{"formula": "hexagonal Ti4MgSiC2", "sg": "P-6m2", "xc": "hybrid DFT (HSE06)", "single-crystal elastic constant C33 [GPa]": 258.0, "single-crystal elastic constant C44 [GPa]": 64.12, "isotropic Poisson ratio (VRH)": 0.225, "polycrystalline longitudinal sound velocity [km s⁻¹]": 7.996, "vt (polycrystal) [km s⁻¹]": 4.763, "Debye temperature from elastic constants [K]": 652.2}
{"formula": "Cs2Rb2HgSb2", "sg": "R-3m", "case": "on the lattice of Cs2K2HgSb2", "xc": "DFT (r2SCAN)", "single-crystal elastic constant C33 [GPa]": 31.62, "single-crystal elastic constant C44 [GPa]": 3.03, "isotropic Poisson ratio (VRH)": 0.336, "polycrystalline longitudinal sound velocity [km s⁻¹]": 2.204, "vt (polycrystal) [km s⁻¹]": 1.095, "Debye temperature from elastic constants [K]": 98.95}